## indium monotelluride, two-dimensional crystal
r2SCAN+rVV10 results
E_vac − E_CBM: 3.7 eV

## WAsBr, two-dimensional crystal, in-plane εxx = εyy = +2%
rev-vdW-DF2 results
remark: doubtful
E_vac − E_CBM: 5.0 eV

## ordered AlSe0.5S0.5, two-dimensional crystal, cell parameters taken from Ga2SeS
DFT-PBEsol results
remark: doubtful
E_vac − E_CBM: 3.9 eV

## InTeI, two-dimensional crystal
r2SCAN+D3(BJ) results
E_vac − E_CBM: 4.2 eV

## InGa5Te5Se, sheet, +0.75% biaxial strain in its plane
HSE06@PBE results
remark: doubtful
E_vac − E_CBM: 3.8 eV

## tin disulfide, two-dimensional crystal, uniaxially strained by -0.8% along a shortest lattice vector
DFT-PBEsol results
E_vac − E_CBM: 5.2 eV

## bismuth chloride, two-dimensional crystal, -0.8% in-plane uniaxial strain perpendicular to the shortest lattice vector
DFT-PBE results
E_vac − E_CBM: 4.4 eV

## WMoS4, sheet, -0.75% biaxial strain in its plane
HSEsol results
E_vac − E_CBM: 3.8 eV

## Sn3S5Se, two-dimensional crystal
optB88-vdW results
remark: doubtful
E_vac − E_CBM: 5.4 eV

## SnSSe, two-dimensional crystal, +1.5% in-plane uniaxial strain perpendicular to the shortest lattice vector
DFT-r2SCAN results
remark: doubtful
E_vac − E_CBM: 5.5 eV

## SnCdSe2, two-dimensional crystal, cell parameters taken from SnHgSe2
DFT-r2SCAN results
remark: doubtful
E_vac − E_CBM: 3.8 eV

## SnPt2Se6, sheet, +1% biaxial strain in its plane
DFT-PBE results
E_vac − E_CBM: 4.5 eV